GGA-PBEsol run on monoclinic La4 O9 Sc2 (space group Cm, no. 8) (remark: doubtful: the cell and its end members may not have kept one structure) finished: E_mix (ref. Sc₂O₃ and La₂O₃, both C2/m) = 65.53 meV/atom